First-principles data

According to HSE06-D3(BJ)//r2SCAN+rVV10, the etch step (*O)SiF3 + HF(g) → *OH + SiF4(g) (HF breaking the last Si-O back bond, with a neighbouring group of the surface as the proton's relay; once the site has reacted with 2 HF) on (10-10) face of α-quartz SiO2 carrying 7.6 vicinal silanol groups per nm² (1.31 nm² cell) (remark: r2SCAN+rVV10 missed its lab check on barriers; a higher saddle may lie on the way; other bonds change too; the saddle covers only a later part of the step) has an E_act (adsorbed reactants → TS) of 0.77 eV and a TS energy relative to isolated reactants of 0.21 eV. According to RPBE//r2SCAN+rVV10, the reaction F* + H* → HF(g) (recombinative desorption) at two bonded surface atoms (Ge-F and Ge-H) on H-covered Ge(110) surface, apart from the reacting sites (1.36 nm² cell) (remark: r2SCAN+rVV10 missed its lab check on barriers) has an Ea of 1.97 eV and a ΔE‡_rev (adsorbed products) of 0.84 eV. According to RPBE//r2SCAN+rVV10, the reaction N-H* + TiF4 → N-TiF3* + HF (first ligand exchange) on β-Si3N4(0001) surface with 6.0 NH2/nm² and 6.0 NH/nm² (1.50 nm² cell) (remark: r2SCAN+rVV10 missed its lab check on barriers) has an E_act (adsorbed reactants → TS) of 1.13 eV, a TS energy relative to isolated reactants of 0.99 eV, a ΔE‡_rev (adsorbed products → TS) of 0.00 eV and an overall kinetic barrier (largest E_later − E_earlier over all pairs of states, counting desorption) of 1.14 eV.